DFT results

When ordered MgSb0.5As1.5 (Cmc21) (at 1 gigapascals) is calculated with HSE, the distance from antimony to the furthest atom in its first coordination sphere is 2.640 Å and the volumetric change is -1.913 %.
We ran r²SCAN on In6PBi2Sb3 (Cm) (+1% uniaxial deformation along [001]) and found that its distance from antimony to the furthest atom in its first coordination sphere is 2.928 Å and its average strain perpendicular to the loading direction is -0.295 %.
When BaSbO3 (C2/m) (+2.25% uniaxial strain along [001]) is calculated with HSE, the distance from antimony to the furthest atom in its first coordination sphere is 2.266 Å and the average strain perpendicular to the loading direction is -0.682 %.
When InAu6Sb (Pmm2) (-1.5% uniaxial deformation along [100]) is calculated with r²SCAN, the distance from antimony to the furthest atom in its first coordination sphere is 3.075 Å.
When ordered LaP0.8Sb0.2 (C2/m) ((001) in-plane biaxial strain of -0.5%) is calculated with GGA-PBEsol, the distance from antimony to the furthest atom in its first coordination sphere is 3.154 Å and the perpendicular strain ε_⊥ along the (001) normal is 0.363 %.
When In3Ga3PSb5 (Pmm2) (-1.2% biaxial strain in the (001) plane) is calculated with r²SCAN, the distance from antimony to the furthest atom in its first coordination sphere is 3.838 Å and the perpendicular strain ε_⊥ along the (001) normal is 5.025 %.
We ran HSE on Ga4InP4Sb (Imm2) ((001) in-plane biaxial strain of -2%) and found that its distance from antimony to the furthest atom in its first coordination sphere is 2.710 Å and its perpendicular strain ε_⊥ along the (001) normal is 1.688 %.
We ran r²SCAN on In5P2Bi2Sb (C2) ((001) in-plane biaxial strain of -1.5%) and found that its distance from antimony to the furthest atom in its first coordination sphere is 2.847 Å and its perpendicular strain ε_⊥ along the (001) normal is 1.327 %.
When K2Sb2SSe3 (P1) (at 8 GPa) is calculated with HSE, the distance from antimony to the furthest atom in its first coordination sphere is 2.788 Å and the volumetric change is -28.56 %.
When Pb4Sb6S13 (P1) (at 1 gigapascals) is calculated with r2SCAN+rVV10, the distance from antimony to the furthest atom in its first coordination sphere is 3.367 Å and the volumetric change is -2.651 %.
When In3Al2PSb4 (C2) (-3% biaxial strain in the (001) plane) is calculated with HSE, the distance from antimony to the furthest atom in its first coordination sphere is 2.805 Å and the perpendicular strain ε_⊥ along the (001) normal is 2.509 %.
We ran r²SCAN on AlIn4P4Sb (Imm2) (at 4 gigapascals) and found that its distance from antimony to the furthest atom in its first coordination sphere is 2.713 Å and its volumetric change is -5.239 %.